DFT results

the reaction Hf(MeCp)2* → Hf(MeCp)* + (MeCp)* on Si-terminated HfSi(210) (axes b < c < a); RPBE//rev-vdW-DF2 (remark: this method puts whole depositions too far uphill); reaction energy (each species adsorbed separately) -0.50 eV
clean GaN(10-10) surface, etch step (*N)2(*NH)GaBr → the surface without it + GaBr(g) (GaBr leaving; once the site has reacted with 1 HBr), 0.99 nm² cell; rev-vdW-DF2//r2SCAN+rVV10 (remark: not checked against measurements; it's only for a move to another site); reaction energy (to the adsorbed products, before desorption) 3.16 eV